First-principles data

[scalar-relativistic MP2] isolated system of one neutral hydrogen atom and one neutral lead atom, lowest state found, referenced to the free atoms (remark: not checked against measurements): E_int at R = 0.07 Å = 8793.2 eV, E_int at R = 0.1 Å = 5001.1 eV, E_int at R = 0.125 Å = 3409.1 eV, E_int at R = 0.15 Å = 2427.3 eV, E_int at R = 0.2 Å = 1352.0 eV, E_int at R = 0.25 Å = 836.7 eV
[GGA-PBEsol] face-centered cubic Ir, Hf_Ir (remark: this method missed its lab check): ΔE^f (hydrostatic, ΔV/V_0 = -1.5%) = 162 meV, ΔE^f (hydrostatic, ΔV/V_0 = +1.5%) = -160 meV, E_f(ε) − E_f(0) for biaxial strain ε = -2% in the (111) plane = 326 meV, E_f(ε) − E_f(0) for biaxial strain ε = +2% in the (111) plane = -314 meV, ΔE^f (σ ∥ [100], ε = -1%) = 45 meV, ΔE^f (σ ∥ [100], ε = +1%) = -48 meV
[ωB97M-V/SMD//B3LYP-D4] cleavage of the Si–O bond by H3PO4 in water for the SiF3-OSiH3 cluster model of SiO2, with 3 extra explicit water molecules and 1 M etchant, via an associative route (remark: this method missed its lab check): electronic complexation energy (reactant complex minus separated reactants) = -38.0 kJ mol⁻¹, electronic energy of the Si–O bond-forming first transition state with respect to the separated reactants = -39.5 kJ mol⁻¹, electronic energy of the first intermediate (adduct) relative to the separated reactants = -54.8 kJ mol⁻¹, E_el(TS2, Si–O forming) − E_el(separated reactants) = -36.4 kJ mol⁻¹, electronic energy of the adduct intermediate IM2 with respect to the separated reactants = -63.5 kJ mol⁻¹, electronic energy of the third saddle point (H transfer) relative to the separated-reactant limit = -53.4 kJ mol⁻¹
[r2SCAN+rVV10] Ti_5 on clean distorted-cubic TaN(100), most stable configuration found, no reaction with the surface (remark: this method missed its lab check; a larger cell may hold a lower, longer shape; rests on an intact structure that is metastable against reacting with the surface; the slab's magnetism may be an artefact; a soft, vacancy-free slab, unlike the real crystal): E_b/n relative to isolated adatoms (positive = attractive) = 0.99 eV, detachment energy of one atom to an isolated adatom = 1.09 eV, formation energy per metal atom (reference: bulk metal) = 0.43 eV, average binding energy per atom of the supported cluster, free-atom reference (positive = bound) = 4.45 eV, fragmentation energy into adsorbed clusters of 3 and 2 atoms = 1.90 eV
[ωB97M-V//ωB97X-D3(BJ)] the gas-phase dissociation AgBr⁺ → Ag + Br⁺ (remark: not checked against measurements; includes a large, rough spin-orbit shift): energy change on dissociation at 0 K = 5.38 eV
[scalar-relativistic ωB97M-V] an isolated pair of neutral Fe and Tc atoms, lowest electronic state found, spin-unrestricted (remark: unlike r2SCAN's): N↑ − N↓ at 1.3 Å separation = 1, N↑ − N↓ at 1.6 Å separation = 1, N↑ − N↓ at 1.8 Å separation = 1
[LAK on r2SCAN geometries] amorphous ternary oxide containing indium and gallium in a mole ratio of 3 to 1, O atom (bonded to 2 In and 1 Ga; 3.44 Å from the defect) at an O vacancy (charge 0; the missing O was bonded to 2 In and 1 Ga; nearest metals Ga at 1.6 Å, In at 2.2 Å, In at 2.6 Å, Ga at 3.0 Å and In at 3.6 Å) (remark: such values missed their lab check; a learned potential made the glass): NQCC C_Q for ¹⁷O = 5.04 MHz
[r2SCAN-D4//ωB97X-D3(BJ)] the gas-phase dissociative ionization e⁻ + BBrI → BBr⁺ + I + 2 e⁻ (remark: not checked against measurements): thermochemical onset at 0 K = 11.71 eV
[ωB97X-D3(BJ)] gaseous Te(SMe)2, name: bis(methanethiolato)tellurium: distance from central Te to ligand S = 2.348 Å, S–Te–S interatomic angle = 99 °
[r²SCAN] BN in F-43m, Si on N's site, charge -1: distance of the silicon atom from its nominal lattice position = 0.00 Å
[r²SCAN] tetragonal TiBaO3, Zn_i (remark: the perfect host is probably unstable at 0 K): shortest Zn–O bond length, q = +2 = 1.95 Å
[transition-state theory on r2SCAN+rVV10] bare Ru(0001), reaction SiH(NMe2)3 → Si(NMe2)3* + H* (SiH(NMe2)3 = tris(dimethylamino)silane) at a full inhibitor layer of aniline (bound by aniline → C6H6N* + ½ H2; 1.9 per nm²), less one molecule per cell,, 1.57 nm² cell, gas at 10 Pa (remark: not checked against measurements; an upper limit; with estimated vibrations): log10 of the site-normalized net reaction rate in s⁻¹ at 150 °C, with competing channels neglected = 4.3, log10 of the site-normalized net reaction rate in s⁻¹ at 250 °C, with competing channels neglected = 4.3, log10 of the site-normalized net reaction rate in s⁻¹ at 350 °C, with competing channels neglected = 4.2